First-principles data

CuTiGe (I4/mmm), Bi incorporated on the Ge sublattice, 1 in 18 by MACE-MPA-0 (machine-learned potential) → ΔE_sub 1.88 eV
ZnBr2 (P42/nmc), Cu incorporated on the Zn sublattice, 1 in 8 by M06-SX → calculated maximum bandgap in the neighbourhood of the Fermi energy 3.558 eV, calculated energy of the lowest unoccupied state relative to the highest occupied state 0.000 eV, net spin magnetisation per cell 1 μ_B, largest on-site spin moment 0.396 μ_B
MgNiSi (P4/nmm) by WC (remark: without LO-TO splitting) → ω_max(Γ) 360 cm-1
Na2FeSe2 (Ibam), neutral Na vacancy defect, 30-atom cell by DFT (PBEsol) (remark: not the ground state) → net spin magnetisation per cell 23 μ_B, largest on-site spin moment 3.146 μ_B
CuAg3Cd2I8 (C2) by DFT (PBEsol) → calculated band gap 1.42 eV
TiMo8 (C2/m), (010) surface, 6.6 Å film by hybrid DFT (HSE06) (remark: doubtful: it includes the strain energy of another functional's geometry) → surface energy 3.31 J m-2
SrCuP (P-6m2), neutral P vacancy defect, 24-atom cell by AM05 → density of states within about 0.4 eV of the Fermi energy 0.343 states/eV per atom
ordered Cs0.5Rb0.5CdP (P-3m1) by DFT (r2SCAN) → calculated maximum bandgap in the neighbourhood of the Fermi energy 0.654 eV, calculated energy of the lowest unoccupied state relative to the highest occupied state 0.654 eV
BaCuBi (P63/mmc), Sn incorporated on the Bi sublattice, 1 in 8 by PBEsol+D3(BJ) (remark: doubtful: it includes the strain energy of another functional's geometry) → ΔE_sub 0.48 eV
Sc4PdGa3 (P4/mmm), (110) surface, 4.7 Å film by PET-OMat-S (machine-learned potential) → surface energy 1.16 J m-2
MgLaRu (P31m), Au incorporated on the Ru sublattice (next to 3 La and 6 Mg), 1 in 9 by DFT (r2SCAN) → ΔE_sub -2.29 eV
Tl3SCl (C2/m), neutral Tl interstitial, 30-atom cell, from the pure elements by r²SCAN+rVV10 → defect formation enthalpy ΔH_f 0.84 eV
ordered W0.5Mo0.5S1.25Te0.75 (Pm), I incorporated on the Te sublattice (site 1 of 3), 1 in 6 by rVV10 → calculated maximum bandgap in the neighbourhood of the Fermi energy 0.385 eV, calculated energy of the lowest unoccupied state relative to the highest occupied state 0.000 eV
BaAl4O7 (Pmn21), Ga incorporated on the Al sublattice (site 2 of 2), 6.25% Ga by DFT (r2SCAN) → a 12.85 Å, lattice parameter b 5.151 Å, unit-cell parameter c 4.910 Å, average distance from the dopant site to its 4 nearest neighbors 1.847 Å, volume change per atom 0.465 %
Ba2Au6Ge3 (P-62m), (10-10) surface, 13.6 Å film by DFT (PBEsol) (remark: doubtful) → density of states within about 0.2 eV of the Fermi energy 0.386 states/eV per atom
WSnS4 (Pmmn), 2D slab, 1 layer by rVV10 → cleaving energy 0.44 J m-2